Calculated properties

At the rigid-ion Morse (force field) level, cubic SrTiO₃ (space group Pm-3m) shows an energy relative to the P4/mbm structure of 0.00 meV/atom.